Simulation summary

Q: What does r2SCAN+rVV10 give for RbKMn2Cl6 (space group #65) (remark: doubtful: it includes the strain energy of another functional's geometry)?
A: The mixing enthalpy with respect to P4/mbm KMnCl3 and P4/mbm RbMnCl3 is 3.097 meV/atom.